Calculated properties

lithium aluminum disulfide (space group I-42d, #122) by r²SCAN → energy of formation -1.47 eV per atom
LuScPd4SnGe (space group P4/mmm) by r²SCAN → energy of formation -0.83 eV per atom
ordered Ba0.25Sr0.75O (space group R-3, #148) by r²SCAN → energy of formation -2.90 eV per atom
Cu2Ta2Nb2O11 (space group C2/c) by r2SCAN+U → energy of formation -2.62 eV per atom
MgTaN2 (space group R-3m, #166) by r²SCAN → energy of formation -1.27 eV per atom
LiCuO2 (space group C2/m, #12) by r2SCAN+U → energy of formation -1.24 eV per atom
MgMoO4 (space group P21/c) by r2SCAN+U → energy of formation -2.34 eV per atom [experiment: MgMoO4 (C2/m): formation enthalpy = -329.9 kcal/mol (298 K)]
Ca2AgO3 (space group Immm) by r²SCAN → energy of formation -2.13 eV per atom
Na2YScSe4 (space group R-3m) by r²SCAN → energy of formation -1.91 eV per atom
Si(SeO3)2 (space group P-3) by r²SCAN → energy of formation -1.35 eV per atom
Zr3TiTa16N24 (space group P312, #149) by r²SCAN → energy of formation -1.47 eV per atom
Ca3Hg3Sb4 (space group P21/m, #11) by r²SCAN → energy of formation -0.62 eV per atom
Cd3Sn (space group I4/mmm, #139) by r2SCAN+rVV10 → energy of formation 0.08 eV per atom
Hf5AuBi2 (space group Cmcm) by r2SCAN+rVV10 → energy of formation -0.24 eV per atom
Ba3C6NF2 (space group R3m, #160) by r²SCAN → energy of formation -1.21 eV per atom
Pt4InBiTe2 (space group P-6m2, #187) by r²SCAN → energy of formation -0.34 eV per atom
Fe2PdPt (space group P4/mmm, #123) by r²SCAN → energy of formation -0.24 eV per atom
BaAu2O4 (space group I41/a, #88) by r2SCANh → energy of formation -1.18 eV per atom
WBO4 (space group I41/amd, #141) by r²SCAN → energy of formation -2.27 eV per atom
LiBe2GaSe4 (space group Pc, #7) by r2SCAN+rVV10 → energy of formation -0.96 eV per atom
PbGdFeTiO6 (space group P21, #4) by r²SCAN → energy of formation -2.62 eV per atom
Mg3Al8Si3P14 (space group Pm) by PBEsol → energy of formation -0.50 eV per atom
LaPd2O3 (space group Pmmn) by r²SCAN → energy of formation -1.65 eV per atom
SrTl4Te (space group Cmcm, #63) by PBEsol → energy of formation -0.48 eV per atom